DFT results

transition-state theory on r2SCAN+rVV10 gives the reaction [C2H3O2]* + MoCl5 → Cl* + [C2H3O2]MoCl4 at a full inhibitor layer of acetic acid (bound by AcOH + OH* → C2H3O2* + H2O; 0.7 per nm²) on methylated a-SiO$_2$ (SiOCH model) with 2.8 Si-CH$_3$ and 1.4 OH per nm² (lateral cell area 1.45 nm², under 10 Pa of gas) (remark: not checked against measurements; from a constrained structure, not a true saddle; one patch of a glass that a learned potential made; the slab may have a lower form; with estimated vibrations) a log10 of the net rate per site in s⁻¹ at 250 °C, for this reaction in the absence of competing ones of -7.7, a log10 of the net rate per site in s⁻¹ at 400 °C, for this reaction in the absence of competing ones of -6.2 and a log10 of the net rate per site in s⁻¹ at 550 °C, for this reaction in the absence of competing ones of -5.2.
transition-state theory on optB88-vdW//r2SCAN+rVV10 predicts that the reaction [C5H7O2]* + Hf(MeCp)2Me(OMe) → Me* + [C5H7O2]Hf(MeCp)2(OMe) (Hf(MeCp)2Me(OMe) = methoxo(methyl)bis(methylcyclopentadienyl)hafnium) at a full inhibitor layer of acetylacetone (enol) (bound by Hacac + NH2* → C5H7O2* + NH3; 3.4 per nm²) on a-Si$_3$N$_4$ with 4.3 NH$_2$/nm² and 4.3 NH/nm² (lateral cell area 1.16 nm², under 10 Pa of gas) (remark: not checked against measurements; from a constrained structure, not a true saddle; its edge-sharing tetrahedra may be unusually reactive; one patch of a glass that a learned potential made; the final products' energy is unknown; the slab has a lower form; with estimated vibrations) has a log10 of the net rate per site in s⁻¹ at 150 °C, for this reaction in the absence of competing ones of -64.5, a log10 of the net rate per site in s⁻¹ at 250 °C, for this reaction in the absence of competing ones of -53.1 and a log10 of the net rate per site in s⁻¹ at 350 °C, for this reaction in the absence of competing ones of -45.4.